First-principles data

crystal	case	method	intrinsic atomic orbital charge on Te [e]	mean intrinsic atomic orbital charge per F ligand [e]	intrinsic atomic orbital charge on the hydroxide ligand [e]	intrinsic atomic orbital charge on the oxo ligand [e]	intrinsic atomic orbital charge on the most positive H [e]
[TeOF₃(OH)]2- (solvent: water)	square pyramidal, singlet	ωB97M-V/SMD//B3LYP-D4 with no outer waters	2.08	-0.77	-0.62	-1.17	0.376